Simulation summary

La2Mo3O12 [C2/c] was studied in DFT-r2SCAN, where its average on-site IFC (La) equals 165 N/m, its average on-site IFC (Mo) equals 916 N/m and its average on-site IFC (O) equals 243 N/m. Ta2Ru3Sn2 [R3m] was studied in DFT-r2SCAN, where its average on-site IFC (Ta) equals 207 N/m, its average on-site IFC (Ru) equals 236 N/m and its average on-site IFC (Sn) equals 206 N/m. Within DFT-r2SCAN, ordered Mg0.5Zn0.5S [P3m1] is found to have an average on-site IFC (Mg) of 124 N/m, an average on-site IFC (Zn) of 97 N/m and an average on-site IFC (S) of 139 N/m. Al3O3N [Pnma] was studied in DFT-r2SCAN, where its average on-site IFC (Al) equals 343 N/m, its average on-site IFC (O) equals 269 N/m and its average on-site IFC (N) equals 409 N/m. Within DFT-r2SCAN, CoMn2S4 [C2/m] is found to have an average on-site IFC (Co) of 56 N/m, an average on-site IFC (Mn) of 124 N/m and an average on-site IFC (S) of 106 N/m. Ca7CuPt2O12 [C2] was studied in DFT-r2SCAN, where its average on-site IFC (Ca) equals 126 N/m, its average on-site IFC (Cu) equals 202 N/m, its average on-site IFC (Pt) equals 717 N/m and its average on-site IFC (O) equals 177 N/m. PrSc3(BO3)4 [C2/c] was studied in DFT-r2SCAN, where its average on-site IFC (Pr) equals 191 N/m, its average on-site IFC (Sc) equals 262 N/m, its average on-site IFC (B) equals 614 N/m and its average on-site IFC (O) equals 325 N/m. FeCo4Al5 [P4/mmm] was studied in DFT-r2SCAN, where its average on-site IFC (Fe) equals 156 N/m, its average on-site IFC (Co) equals 200 N/m and its average on-site IFC (Al) equals 178 N/m. Within r²SCAN+rVV10, BaAg2GeSeS3 [P1] is found to have an average on-site IFC (Ag) of 52 N/m, an average on-site IFC (Ba) of 63 N/m, an average on-site IFC (Ge) of 250 N/m, an average on-site IFC (Se) of 118 N/m and an average on-site IFC (S) of 121 N/m. Within DFT-r2SCAN, GaTiSbO6 [P42nm] is found to have an average on-site IFC (Ga) of 248 N/m, an average on-site IFC (Ti) of 313 N/m, an average on-site IFC (Sb) of 568 N/m and an average on-site IFC (O) of 240 N/m. Within r²SCAN+U, CoSn2O5 [Cmcm] is found to have an average on-site IFC (Co) of 178 N/m, an average on-site IFC (Sn) of 420 N/m and an average on-site IFC (O) of 225 N/m. MgGeN2 [I-42d] was studied in DFT-r2SCAN, where its average on-site IFC (Mg) equals 184 N/m, its average on-site IFC (Ge) equals 441 N/m and its average on-site IFC (N) equals 303 N/m.